Formula & Space group & System & Functional & Remark & Result \\
\hline
Cl/Si(100)-(2×1) (1 ML, one Cl per dimer atom) & - & N atom (in C6H18AlN3; bonded to 2 C and Al, and to Si of the surface) of reacted Al(NMe2)3 (turned into C6H18AlClN3 (with Cl from the slab, on Si)), at a coverage of 0.85/nm² & PBEsol ΔSCF on r2SCAN+rVV10 geometries & its lab check passed, but had no case like this; other products may be lower & E_B(N 1s) (adsorbate-free surface E_vac = 0, calibrated to one experimental line) 404.66 eV \\
orthorhombic antimony(III) selenide & Pnma & substitutional Gd on the Sb site (GdSb), 4c Wyckoff site, 6 Se neighbors, mean distance 2.95 Å & r2SCAN+rVV10 with HSE06 band edges & - & zero-phonon energy for electron capture at a centre of charge +2 0.83 eV \\
ordered Hf₀.₅Zr₀.₅O₂ & Pc & complex formed by substitutional N on the O site and substitutional Sr on the Hf site (NO–SrHf), polar orthorhombic phase, Hf and Zr in alternate (001) planes, charge +2, spin 1/2, on the O site with 2 Hf and 1 Zr at a mean 2.11 Å, about C1 symmetry, nucleus: N with 2 O at 1.32 to 1.35 Å, 1 Zr at 2.23 Å, 1 Sr at 2.53 Å and 1 Hf at 2.65 Å, part of the defect and with the most spin & r2SCAN on HSE06 geometries & - & ¹⁴N NQCC 4.89 MHz; N↑ − N↓ in the atom's Voronoi cell 0.549 electrons \\
Pb-doped Ge (Fd-3m, 3.4×10²⁰ cm⁻³, 0.781 at.% substitutional Pb) & - & non-SOC calculation, ordered array of neutral impurities, host at its undoped r2SCAN lattice constants, conduction band edge defined at L & TASK on r2SCAN geometries & not checked against measurements & energy separation of the Γ valley from the lowest conduction band minimum in the undoped crystal -0.077 eV; change in Γ-valley energy upon doping, measured from the conduction band edge 0.004 eV; energy of the Δ valley (0.81 of the way from Γ to X) above the conduction band minimum in the undoped host 0.439 eV; (E_Δ − E_c)_doped − (E_Δ − E_c)_undoped for the conduction valley at k = 0.81 ΓX -0.001 eV \\
bare Ge(100) in the p(2×2) buckled-dimer reconstruction & - & Sn atom (in C6H18N3Sn; bonded to 3 N, and to Ge of the surface) of the adsorbed product of the step Sn(NMe2)4 → Sn(NMe2)3* + NMe2*, at a coverage of 0.78/nm² & HSE06 ΔSCF on r2SCAN+rVV10 geometries & not checked against measurements; the product may have lower forms; less sure, as electrons probably drifted into a level that the hole pulls down & Sn 3d5/2 BE shift referenced to Sn bonded to 4 N in the free tetrakis(dimethylamino)tin molecule 0.08 eV \\
reaction Ni(EtCp)2(g) + 39/5 H2(g) → Ni(s) + 28/5 C2H4(g) + 14/5 CH4(g) & - & - & optB88-vdW//rev-vdW-DF2 & this method missed its lab check, putting depositions too far uphill & reaction energy without zero-point or thermal corrections -2.09 eV; reaction free energy at 200 °C with each gas at 1 bar -1.84 eV; reaction free energy at 300 °C with each gas at 1 bar -1.99 eV; reaction free energy at 400 °C with each gas at 1 bar -2.10 eV \\
clean TiN(100) slab & - & O atom (in CH3O; bonded to C, and to Ti of the surface) of the adsorbed product of the step MeOH → OMe* + H* (MeOH dissociates at a bond to H), at a coverage of 0.86/nm² & RPBE ΔSCF on r2SCAN+rVV10 geometries & not checked against measurements; the program warned about the relaxation's electronic state; the product may have lower forms & core-level O 1s binding-energy shift (relative to O bonded to H and C in gaseous MeOH, after adding the adsorbate-free surface's work function) -5.32 eV \\
m-zirconium oxide & - & complex formed by substitutional Al on the Zr site and a H interstitial defect (Al_Zr–Hᵢ), charge -1, spin 1/2, about C1 symmetry, nucleus: Zr with 7 O at 2.03 to 2.31 Å, 3.92 Å from the atom with the most spin & HSE06 & hardly checked against measurements for such a metal; this charge is never the stable one; the orbital term is left out, and may be large; the isotropic part lacks core polarization & axial hyperfine parameter b of ⁹¹Zr (defined by A∥ = a + 2b) 0.89 MHz \\
gas-phase abstraction Rh(EtCp)(chd) + OH → Rh(cyclo[C(CH2CH2)CHCHCHCH])(chd) + H2O & - & chd: 1,3-cyclohexadiene & ωB97X-D3(BJ) & - & Rh Hirshfeld charge (first product) 0.33 e; length of the new oxygen–hydrogen bond in the second reaction product 0.96 Å; Mayer bond index for the O-H bond formed in the second product 1.00; Hirshfeld charge at the O center of the second product -0.33 e \\
SiO₂ (amorphous, dried, strained and exposed Si, free OH: 1.4/nm²) & - & C atom (in C6H16NSi; bonded to H, N and 2 C; one of 2 alike) of reacted SiH3(NiPr2) (split into C6H16NSi (on O) and H (on Si)), at a coverage of 0.69/nm² & HSE06 ΔSCF on r2SCAN+rVV10 geometries & not checked against measurements; one small patch, and a learned potential made the glass; the surface is metastable, as it has a lower form; other products may be lower & core-level C 1s binding-energy shift (relative to C bonded to H, N and 2 C in gaseous SiH3(NiPr2)) -0.15 eV \\
pristine (1̄11) facet of m-HfO₂ & - & Se atom (in HSe; bonded to H, and to 2 Hf of the surface) of reacted H2Se (split into HSe (on Hf) and H (on O)), at a coverage of 0.76/nm² & r2SCAN+rVV10 & other products may be lower & interatomic distance between bonded Se and H atoms 1.47 Å; closest Se–Hf contact distance to the surface 2.79 Å; Se-Hf bond length to surface (max) 2.90 Å; height along the surface normal, measured from the adsorbate-free slab's topmost heavy atom 1.1 Å \\
CaF2(111) & - & ligand transfer F* + Hhfac → hfac* + HF, which hands hfac to a top Ca atom (originally bonded to 7 F), 1.52 nm² cell & rev-vdW-DF2//r2SCAN+rVV10 & r2SCAN+rVV10 missed its lab check on barriers; a lower path may exist; no saddle was found & E(TS) − E(adsorbed state) 0.95 eV \\
a parallel bilayer of CdI2-type ZnI2 midway between AbC AbC and AbC BcA stacking & - & sites lettered from the bottom, anions in capitals & HSE06-D3(BJ) on r2SCAN+rVV10 geometries & not checked against measurements; sensitive to the layer spacing, which this method didn't relax & relative energy with respect to AbC AbC stacking 22.59 meV per unit cell \\
Ge at the (11-24)[1-100] symmetric tilt grain boundary in hcp Ru & - & one solute atom per 0.65 nm² & PBEsol & only its sign in r2SCAN was checked against measurements & Rice-Wang change in work of separation per solute atom, solute at its most stable site on either fracture surface (negative if embrittling) -1.68 eV \\
non-crystalline In-Zn oxide of metal composition In:Zn = 1:1 & - & Zn atom (bonded to 4 O; 3.35 Å from the defect) at an O vacancy holding one H (charge -1; as H on metal; the missing O was bonded to 1 In and 2 Zn; nearest metals Zn at 1.7 Å, Zn at 1.9 Å, In at 2.1 Å, Zn at 3.3 Å and Zn at 3.5 Å) & r2SCAN & not checked against measurements; a learned potential made the glass; it may ionize in a larger cell; metals trap two of the electrons, and in HSE06 such forms are almost never as stable as charge +1; without the cell's charged background, about 0.2 eV higher per unit of positive charge; with the core hole its sign may differ & initial-state chemical shift of the Zn 1s binding energy from its mean in the defect-free film -0.14 eV; initial-state Zn 1s core-level binding energy shift relative to the same atom in the defect-free structure 0.06 eV \\
amorphous InGaZnO4 (cooled at 3 K/ps) & - & O atom (bonded to 4 In and 1 Zn; 2.88 Å from the defect) at an O vacancy with one H 2.3 Å away (charge -1; as H on metal; the missing O was bonded to 2 In and 1 Ga; the metals nearest to the vacant site are Ga at 1.4 Å, In at 1.8 Å, In at 2.2 Å, Ga at 3.3 Å and Zn at 3.5 Å) & r2SCAN & such values missed their lab check; a learned potential made the glass; metals trap two of the electrons, and in HSE06 such forms are almost never as stable as charge +1 & ¹⁷O quadrupolar coupling constant C_Q 2.56 MHz; electric-field-gradient (EFG) asymmetry η 0.67 \\
non-crystalline In-Ga oxide of metal composition In:Ga = 1:1 & - & Ga atom (bonded to 4 O; 3.59 Å from the defect) at an O vacancy with one H 2.5 Å away (charge -1; as H on metal; the missing O was bonded to 3 In; the metals nearest to the vacant site are In at 1.6 Å, In at 1.9 Å, In at 2.2 Å, Ga at 3.2 Å and In at 3.5 Å) & LAK on r2SCAN geometries & such values missed their lab check; a learned potential made the glass; metals trap two of the electrons, and in HSE06 such forms are almost never as stable as charge +1 & gallium-71 quadrupolar coupling C_Q -14.1 MHz \\
reaction Rh(C2H4)2(acac)* → Rh(CH3C(O)CHC(CH2)O)(C2H4)2* + H* on Rh(211) precovered with 11.2 H per nm² & - & 1.78 nm² cell, acac: acetylacetonate & harmonic transition-state theory on RPBE//rev-vdW-DF2 & may be too fast, as any rise to the separated fragments isn't counted; the reactant is unbound in this method, so this means little & log10 of the forward rate constant in s⁻¹ at 200 °C 6.1; log10 of the forward rate constant in s⁻¹ at 300 °C 7.2; log10 of the forward rate constant in s⁻¹ at 400 °C 8.0 \\
splitting of surface-bound SiHCl₃ into surface-bound SiHCl₂ and Cl on the Co/Si-terminated (100) face of CoSi already carrying 20.5 adsorbed cobalt atoms per square nanometer & - & cell cross-section 1.17 nm^2 & rev-vdW-DF2 & not checked against measurements; it may split as it lands; an adsorbed state may be short-lived & energy change of the surface reaction, each species adsorbed on its own -2.39 eV \\
Al at the Σ9 (114)[1-10] symmetric tilt grain boundary in bcc W & - & one solute atom per 0.85 nm² & r2SCAN & only its sign was checked against measurements & Rice-Wang change in work of separation per solute atom, solute at its most stable site on either fracture surface (negative if embrittling) -1.33 eV; change in work of separation per unit area (solute at its most stable site on either fracture surface) -0.25 J m⁻² \\
amorphous indium gallium zinc oxide with an atomic ratio of In:Ga:Zn = 3:1:1 & - & O atom (bonded to 3 In at 2.06 to 2.08 Å), sample 5, generated by quenching, no defect introduced & r2SCAN & such values missed their lab check; a learned potential made the glass & ¹⁷O quadrupolar coupling constant C_Q 3.14 MHz; electric-field-gradient (EFG) asymmetry η 0.57 \\
Sc & P63/mmc & cleavage on the (10-11) plane, cut between atomic planes 2.10 Å apart & r2SCAN+rVV10 on r2SCAN geometries & not checked against measurements & work of cleavage into two relaxed (1×1) surfaces 2.86 J m⁻²; rigid W_sep (both faces together, unrelaxed) 2.95 J m⁻²; ideal cleavage strength (rigid separation, estimated at the opening where the r2SCAN stress peaks) 12.1 GPa \\
a shorted capacitor of tetragonal (P4mm) KNbO3 (001) between Rh(001) electrodes & - & 16 cation planes thick, ending in NbO2 below and KO above, fcc Rh strained to fit the film, abrupt single-domain model, polarized toward the top interface, reached by spontaneous reversal from the opposite polarity, at the interface that the polarization points away from & r2SCAN+rVV10 & not checked against measurements & distance between the film's outermost cation plane and the first electrode plane 2.12 Å; buckling of the first electrode layer 0.02 Å; σ_Bader (electrode half next to the interface) 0.28 e/nm²; average Bader charge per O atom in the film's outermost O layer -1.15 e; height of the film's outermost O atom relative to its last cation plane 0.05 Å \\
amorphous In-Ga oxide (In:Ga = 2:1) & - & O atom (bonded to 3 In and 1 Ga; 3.62 Å from the defect) at interstitial H (charge +1; as a hydroxyl; nearest metals In at 2.4 Å, In at 2.4 Å, In at 2.7 Å, Ga at 2.7 Å and Ga at 2.9 Å) & HSE06 on r2SCAN geometries & such values missed their lab check; a learned potential made the glass & ¹⁷O quadrupolar coupling constant C_Q -3.49 MHz \\
five-coordinate site of GaF₃(011̄2) & - & reaction Ga(en)* + 3 F* → Ga vacancy + GaF3(en)(g) (en = ethylenediamine) at a top Ga atom (originally bonded to 5 F), 2.01 nm^2 surface supercell & ωB97M-V//r2SCAN+rVV10 & not checked against measurements & energy change on desorption of the etch product 5.91 eV \\
F diffusion along the coincidence interface of Ru(0001) with Si-terminated 3C-SiC(111) & - & coincidence-site match of 4:3 surface cells, θ = 30°, SiC strain 1.4%, 1.4% & PBEsol & the same calculation in r2SCAN missed its lab check; an idealized interface; not relaxed in its magnetic state & energy of the F–vacancy complex on Ru sites above the most stable F configuration there 0.93 eV \\
nitrided SiO₂ on Si₀.₇₅Ge₀.₂₅(110) pseudomorphically strained to Si & - & O atom (bonded to 2 Si at 1.62 Å with an angle of 128°; 3.1 Å from the defect's centre; 2.1 Å into the amorphous SiO2 from the interface) at an N dangling bond (backed by two Si) with O in place of the N (charge 0; 0.1 Å into the amorphous SiO2 from the interface) in a stack & r2SCAN ΔSCF on HSE06 geometries & atoms' shifts narrowly missed their lab check; one small model of the interface & O 1s BE shift (reference: mean peak position inside the amorphous SiO₂, defect absent) -0.32 eV \\
α-Al2O3 & R-3c & Ge on Al's site next to La on Al's site, charge 0, spin 1/2, about C1 symmetry, nucleus: Al with 6 O at 1.80 to 2.01 Å, 3.03 Å from the atom with the most spin & HSE06 & this charge is never the stable one; the isotropic part lacks core polarization & isotropic hyperfine parameter a for ²⁷Al -4.00 MHz; axial part b of the aluminum-27 hyperfine interaction (A∥ = A_iso + 2b) 0.47 MHz \\
gas-phase dissociation TiCl3(dmae) → TiCl2(dmae) + Cl & - & dmae: 2-dimethylaminoethoxo & PBE0-D3(BJ)//ωB97X-D3(BJ) & not checked against measurements & energy required to break the bond at T = 0 K 3.47 eV \\
hexagonal wurtzite CdSe (P6₃mc) containing 4.9×10²⁰ I per cm³ on Se sites, 2.78% of them & - & ordered neutral dopants, r2SCAN+rVV10 lattice parameters of the pristine host, spin-orbit coupling neglected & HSE06 on r2SCAN geometries & not checked against measurements & E_F − E_C (rigid-band approximation, undoped host at the same electron concentration) 1.107 eV; N(E_F) of the undoped host with rigid bands filled to the same electron concentration 1e+21 per eV per cm³ \\
surface reaction CH₃NC(CH₃)O* + O* ⟶ CH₃C(O)NCH₂* + OH* on the Cu(111) slab & - & - & rev-vdW-DF2 & this method missed its lab check & reaction barrier referenced to the separately adsorbed reactants 1.02 eV \\
zincblende gallium(III) arsenide & - & complex formed by substitutional B on the Ga site and substitutional Cu on the Ga site (BGa–CuGa), charge -2, atom: Cu with 4 As at 2.36 to 2.38 Å, part of the defect & PBEsol ΔSCF on r2SCAN geometries & such values missed their lab check, which had only other elements; one k-point can split like atoms by about 0.3 eV & ΔE_B(Cu 2p) relative to Cu_Ga (q = -2) -0.01 eV \\